Calculations on a shorted capacitor of polar (Pca21) Hf0.5Zr0.5O2 (001) between W(110) electrodes (8 cation planes thick, ordered alloy, bcc W strained to fit the film, abrupt single-domain model, polarization counted from cubic fluorite, polarized from bottom to top, with one added O atom in the bottom electrode, one per 79 Å², neutral cell) with r2SCAN+rVV10 (remark: not checked against measurements; the added atom left the layer that it was put in) yield an oxygen insertion energy referenced to O2 at 0 K, uncorrected of -0.94 eV, a number of electrons donated by the defect to the bottom electrode's own atoms (Bader analysis) of -1.05, a number of electrons donated by the defect to the top electrode's own atoms (Bader analysis) of -0.07, a Bader charge of the added O of -1.14 e and a depth of the added O past the electrode's first metal plane of 0.44 Å.